DFT results

Compound  Symmetry  Case  Functional  Remark  Result
monoclinic zirconium titanium tin sulfide (ZrTi2SnS8)  P2/m, No. 10  -  mBEEF  doubtful: it includes the strain energy of another functional's geometry  ΔEf -1.17 eV per atom
rhombohedral CsI6InTlY  R3, No. 146  -  DFT-HSE06  -  calculated electronic band gap 3.34 eV
cubic intermetallic ScCu4Cd  F-43m, No. 216  biaxial ε∥ = +1.2%, (110) plane  DFT-r2SCAN  -  average volume per atom 14.5 Å^3/atom
monoclinic intermetallic Y6NiPdAg4  C2/m, No. 12  -  DFT-HSE06  -  ΔEf -0.44 eV per atom